Calculated properties

Si2GeN4 [No. 11]; HSE06@PBE; calculated E_g (direct): 5.558 eV